Task: estimate the PBEsol result for TaWSe3Te (space group No. 156) (remark: doubtful: it includes the strain energy of another functional's geometry).
Answer: ΔH_f -0.5 eV atom⁻¹

Task: estimate the LDA result for ordered Ga0.5Al0.5Sb0.75As0.25 (space group No. 8) (remark: doubtful: it includes the strain energy of another functional's geometry).
Answer: ΔH_f -0.2 eV atom⁻¹

Task: estimate the PBEsol+D3 result for CdHgZnSe3 (space group No. 156) (remark: doubtful: it includes the strain energy of another functional's geometry).
Answer: ΔH_f -0.4 eV atom⁻¹

Task: estimate the PBE result for Mg2Sm6Fe3Al (space group P63cm).
Answer: ΔH_f 0.1 eV atom⁻¹

Task: estimate the PBEsol result for RuSi2 (space group No. 191).
Answer: ΔH_f 0.2 eV atom⁻¹
Experiment gives RuSi2 (phase not stated) a formation enthalpy of -16 kcal/mol (298 K).

Task: estimate the PBE result for LaLuO3 (space group No. 194).
Answer: ΔH_f -3.4 eV atom⁻¹

Task: estimate the PBEsol result for SrHf7 (space group No. 25).
Answer: ΔH_f 0.3 eV atom⁻¹

Q: What does MS2 give for NaNbN2 (space group No. 166) (remark: doubtful: it includes the strain energy of another functional's geometry)?
A: The ΔH_f is -0.9 eV atom⁻¹.